{"formula": "Zr2Cu2Si2AsP", "sg": "P4mm", "xc": "r2SCAN meta-GGA", "absorptive part of the interband relative permittivity at 3 eV": 15, "absorptive part of the interband relative permittivity at 5 eV": 13}
{"formula": "BaCuSn2S4", "sg": "Cmcm", "xc": "r2SCAN meta-GGA", "barium electric field gradient (V_zz) [×10²¹ V/m²]": 3.73, "Ba-site field-gradient asymmetry parameter": 0.18, "magnitude of the Ba quadrupole coupling constant [MHz]": 21.3, "highest pure quadrupole resonance frequency of barium [MHz]": 10.7, "copper electric field gradient (V_zz) [×10²¹ V/m²]": -2.65, "Cu-site field-gradient asymmetry parameter": 0.08}
{"formula": "CoPTa₄", "sg": "P4/mcc", "xc": "r2SCAN meta-GGA", "shear modulus μ [GPa]": 127, "Young modulus [GPa]": 322, "Poisson's ratio": 0.27, "mass density [g/cm3]": 14.6, "K [GPa]": 236, "universal anisotropic index": 0.01}
{"formula": "C₂H₆ClN₃OS", "sg": "P2₁/c", "xc": "HSE06 hybrid DFT", "theoretical energy band gap [eV]": 4.8}